Calculated properties

Si on Mo's site in free-standing monolayer 2H-MoTe2 | r2SCAN+rVV10 + SOC (remark: such values missed their lab check) | (0/-) thermodynamic transition level above the valence band edge 0.59 eV | (0/-) thermodynamic transition level below the conduction band edge 0.45 eV | vacuum-referenced (0/-1) charge transition level -4.36 eV | (-/2-) thermodynamic transition level above the valence band edge 1.26 eV | (-/2-) thermodynamic transition level below the conduction band edge -0.22 eV | vacuum-referenced (-1/-2) charge transition level -3.68 eV
Rh(CH2CHCH2)3 on Rh(111) with 3.8 preadsorbed NH per nm², surface cell area 1.57 nm² | optB88-vdW//rev-vdW-DF2 (remark: the same calculation in rev-vdW-DF2 missed its lab check on clean surfaces; it may split as it lands; it binds differently on the clean surface) | change in adsorbate binding energy from the clean surface (positive = weakened, negative = strengthened) 0.23 eV
Hf2PbC (#194) | r2SCAN + SOC + Boltzmann transport (remark: the same calculation in r2SCAN missed its lab check) | ρa(373 K), phonon-limited 18.1 uOhm cm | c-axis phonon-limited resistivity at 373 K 127 uOhm cm | average electrical resistivity over crystal directions at 373 K, phonon scattering only 25.4 uOhm cm
dissociation of adsorbed CH3C into adsorbed CH2C and H on Pt(111) | r2SCAN+rVV10//rev-vdW-DF2 (remark: the same calculation in rev-vdW-DF2 missed its lab check) | transition-state energy relative to the adsorbed reactant 1.00 eV
amorphous 10:1:1 indium-gallium-zinc oxide, In atom (with a share of the trapped electrons; neighbours O at 2.16, 2.23, 2.33 and 2.64 Å; nearest metal In at 3.03 Å; 3.27 Å from the defect) at an O vacancy holding one H (charge -1; as H on metal; the missing O was bonded to 2 In and 1 Ga; nearest metals Ga at 2.0 Å, In at 2.7 Å, In at 3.0 Å, In at 3.1 Å and In at 3.4 Å) | r²SCAN (remark: a learned potential made the glass; it may ionize in a larger cell; metals trap two of the electrons, and in HSE06 such forms are almost never as stable as charge +1; includes a lasting rearrangement of the glass) | sphere-projected s population difference for the same atom (defective minus defect-free) 0.27
coincidence interface of Ir(111) with Al-terminated α-Al2O3(0001), coincidence-site match of 3:1 surface cells, θ = 30°, Al2O3 strain -1.1%, -1.1% | PBEsol (remark: the same calculation in r2SCAN missed its lab check; an idealized interface) | W_adh 1.25 J/m²
the reaction Ru(C2H4)Cl3* → RuCl3* + C2H4* on Al-terminated RuAl(100) | RPBE//rev-vdW-DF2 (remark: this method puts whole depositions too far uphill; the program warned about an electronic state; a bond is so stretched that an adsorbate may be little more than its pieces) | ΔE_rxn (species adsorbed separately) 0.65 eV
the gas-phase dissociation Nb(OEt)⁻ → Nb + OEt⁻ | ωB97M-V//ωB97X-D3(BJ) (remark: not checked against measurements) | dissociation energy at 0 K 3.28 eV
amorphous-phase InGaZnO4, O atom (bonded to 1 In and 3 Zn; 2.90 Å from the defect) at an O vacancy holding one H (charge -1; as H on metal; the missing O was bonded to 1 In and 3 Zn; nearest metals In at 1.4 Å, Zn at 2.2 Å, Zn at 2.4 Å, Zn at 3.0 Å and In at 3.2 Å) | r²SCAN (remark: such values missed their lab check; a learned potential made the glass; metals trap two of the electrons, and in HSE06 such forms are almost never as stable as charge +1; includes a lasting rearrangement of the glass) | ¹⁷O quadrupolar coupling constant C_Q 1.02 MHz | ηQ 0.57
gas-phase dissociative ionization e⁻ + SnH2(vinyl) → SnH2 + C2H3⁺ + 2 e⁻ | B2GP-PLYP-D3(BJ)//ωB97X-D3(BJ) (remark: not checked against measurements) | thermochemical onset at 0 K 10.65 eV
loss of one Sn atom from Sn(SiH3) to give SiH3 in the gas phase | PBE0-D3(BJ)//ωB97X-D3(BJ) (remark: not checked against measurements; an atom's spin-orbit lowering may be too small) | D_0 2.17 eV
adsorbate-free Mo(110) surface, ordered monolayer of the carboxylic acid C13H26O2 (R-COOH → RCOO* + ½ H2, R = dodecyl), 2-molecule cell, 4.09 molecules/nm² | optB88-vdW on rev-vdW-DF2 geometries (remark: not checked against measurements; a carboxylate has bent over, and binds through its carbon too) | grafting energy per molecule from the vapour onto the ungrafted surface (favourable when negative) -3.68 eV
bare Ir(111), Cl atom (in Cl4Ta; bonded to Ta) of the adsorbed product of the step TaCl5 → TaCl4* + Cl*, coverage 0.98 per nm² | r2SCAN ΔSCF on r2SCAN+rVV10 geometries (remark: its lab check passed, but had no case like this; the product may have lower forms) | Cl 2p3/2 XPS peak position on a Fermi-referenced binding-energy scale calibrated with one measured line 198.47 eV
c-Si, Zr interstitial defect, charge +1, spin 3/2, about Td symmetry, nucleus: Zr with 10 Si at 2.52 to 2.81 Å, part of the defect and with the most spin | PBEsol on HSE06 geometries (remark: hardly checked against measurements for such a metal; the orbital term is left out, and may be large; the isotropic part lacks core polarization) | ⁹¹Zr dipolar hyperfine term T (A∥ = a_iso + 2T) 0.00 MHz
α-Al2O3 (R-3c), Ge on Al's site next to Si on Al's site, charge -2, atom: Ge with 3 O at 2.01 Å, 1 Si at 2.21 Å and 1 Al at 2.56 Å, part of the defect | r2SCAN ΔSCF (remark: such values missed their lab check) | Ge 2p core-level binding energy shift relative to substitutional Ge on the Al site in charge state +1 -4.51 eV | initial-state contribution to the Ge 2p core-level shift relative to substitutional Ge on the Al site in charge state +1 -3.95 eV | final-state relaxation contribution to the Ge 2p BE shift (reference: Ge on the Al sublattice at charge +1) -0.56 eV
N2H4(ad) → NH2NH(ad) + H(ad) on EtCp/Ru(0001) (EtCp precoverage 1.3 × 10¹⁴ cm⁻²), surface cell area 1.59 nm² | RPBE//rev-vdW-DF2 | transition-state energy relative to the adsorbed reactant 1.06 eV | reverse reaction barrier with respect to separately adsorbed products 1.48 eV
LuNi4B (#191), r2SCAN-optimized geometry | LAK + Boltzmann transport with a constant mean free path (remark: the same calculation in r2SCAN missed its lab check; so anisotropic that a polycrystal's value can lie far from the mean) | 1/(e·abs(mean RH)) at 295 K 19.9 ×10²² cm⁻³ | ratio of Hall mobility to mean free path (in nm) at 295 K 0.210 cm² V⁻¹ s⁻¹
a-InGaO (In:Ga = 1:1), Ga atom (bonded to 4 O; 2.95 Å from the defect) at an O vacancy holding two H (charge +2; as one H on metal and a hydroxyl; the missing O was bonded to 1 In and 2 Ga; nearest metals Ga at 1.6 Å, In at 2.1 Å, Ga at 2.7 Å, Ga at 3.0 Å and In at 3.2 Å) | LAK on r2SCAN geometries (remark: such values missed their lab check; a learned potential made the glass) | ⁷¹Ga C_Q 9.1 MHz
a-InZnO (In:Zn = 2:1), In atom (bonded to 6 O; 3.85 Å from the defect) at an O vacancy holding two H (charge 0; as two H on metals; the missing O was bonded to 4 In; nearest metals In at 2.1 Å, In at 2.2 Å, In at 2.7 Å, In at 3.0 Å and In at 3.5 Å) | r²SCAN (remark: not checked against measurements; a learned potential made the glass; the structure isn't a minimum in HSE06; with the core hole its sign may differ) | initial-state In 1s core-level binding energy shift relative to the In average in the defect-free film 0.25 eV | initial-state In 1s core-level shift (CLS) from the same atom's binding energy in the pristine structure 0.06 eV
2H-MoS2 (#194), Bi-for-S substitution, under the most favourable growth conditions for the dopant, Δμ_Bi = 0 eV and Δμ_S = -1.49 eV relative to the elemental phases | r2SCAN+rVV10 with HSE06 band edges (remark: not converged with the cell's size; the defect may not keep this charge in a larger cell; not checked against measurements) | energy of formation for net charge +1 with the electron chemical potential at the VBM 1.51 eV
reaction of HF with the aluminum silicate model compound Al(OH)2(H2O)-OSi(OH)3 to break the Al–O bond under aqueous conditions, 3 extra explicit H2O, [etchant] = 1 M, incoming ligand coordinates to the metal first | ωB97M-V/C-PCM//B3LYP-D4 (remark: this method missed its lab check; the change with temperature is unreliable; the metal has fewer neighbors than in many solids, so may react far more easily than its film; the metal may hold too few waters; ωB97M-V's barriers on metals are below measured ones; forms with a further bridge, which can be much lower, were left out) | base-10 logarithm of the per-bond Eyring rate in s⁻¹ at 80 °C and an etchant concentration of 1 mol L⁻¹ 6.1
Ag (Fm-3m), Cd on Ag's site at the intrinsic stacking fault on (111) | r2SCAN (VASP) (remark: this method missed its lab check; no larger than its uncertainty) | change in fault energy per 1% of sites, estimated for a dilute random solid solution -0.3 mJ/m²
Si2N2O (#36), vacancy on the N sublattice, charge -2, spin 1/2, about C1 symmetry, nucleus: Si with 1 O at 1.63 Å and 3 N at 1.72 to 1.74 Å, 5.13 Å from the atom with the most spin | HSE06 (remark: the isotropic part lacks core polarization) | isotropic part of the ²⁹Si hyperfine tensor -42.0 MHz | ²⁹Si anisotropic HFCC A_aniso (A∥ = A_iso + 2A_aniso) -1.72 MHz
NH4⁺-assisted cleavage by F⁻ of the Si–O bond in a Si(OH)2F-OSiH3 cluster representing SiO2 in water, explicit solvation by 3 extra waters, 1 molar etchant in preassociated form, associative channel | ωB97M-V/C-PCM//B3LYP-D4 (remark: this method missed its lab check) | ΔG‡ at 25 °C (maximum rise in G from the reactants or any prior minimum) 57.5 kJ mol⁻¹ | log₁₀(k_TST/s⁻¹) per bond (25 °C, [preassociated etchant] = 1 M) 2.7